Simulation summary

Calculations on BiCuPdS3 [P212121, No. 19] with r²SCAN+rVV10 yield a bulk modulus B of 67 GPa.

With HSE06, we obtain for Li2TeO4 (lithium tellurate) [P4122, No. 91] a calculated electronic band gap of 4.58 eV.

Calculations on the (010) surface of SbSe2 [C2/m] (atoms: as cut) with band alignment in G0W0 (on r²SCAN's bands) yield a G₀W₀ ionisation potential (IP) of 5.73 eV and an electron affinity from one-shot GW of 4.70 eV.

Calculations on SrMg [Pm-3m] with r2SCAN yield a density ρ of 2.51 g/cm^3, an energy relative to competing phases of 37 meV atom⁻¹, a cohesive energy of 1.80 eV per atom and an electronic DOS g(EF) of 0.89 per eV per atom.

With an optimally tuned hybrid (PBE-based), we obtain for ZnBeO2 [I-42d, No. 122] a tuned SR EXX fraction of 30.4 % and a second central moment of the Wannier function used in the tuning procedure of 0.93 Å².

Calculations on a dilute solid solution of tungsten in Hf8C4N [R-3m, No. 166] with r2SCAN yield a dilute heat of solution of W of 1.21 eV, a W solution enthalpy at saturation of 1.41 eV and a change in supercell volume due to one W atom of -5.6 Å³.

Calculations on Ca2CoIrO6 [P21/c, No. 14] with r2SCAN yield a max. atomic moment of 2.64 μ_B, a spontaneous magnetization of 0.00 T and an E(lowest non-FM order) − E(FM) of -24 meV per magnetic atom.

With r²SCAN+rVV10, we obtain for CsCl-type ThBi a net magnetic moment μ of 0.36 μB/atom.

With spin-polarised G0W0 from r²SCAN+U, we obtain for spinel cobalt ferrite [Fd-3m, No. 227] (start: r²SCAN+U) a r²SCAN+U-based G₀W₀ offset of the lowest unoccupied d level above the conduction band edge of 0.00 eV.

With r2SCAN, we obtain for a (103)-oriented surface of CaIrSi3 [I4mm, No. 107] a surface energy of 1.34 J m-2.

With optB88-vdW, we obtain for Ba4O3 [R-3m, No. 166] a density ρ of 5.47 g/cm^3, an energy relative to competing phases of 52 meV atom⁻¹ and an electronic DOS g(EF) of 0.43 per eV per atom.

With r²SCAN+rVV10, we obtain for a (100)-oriented surface of In5Se8 [F-43m, No. 216] a surface energy of 0.24 J m-2.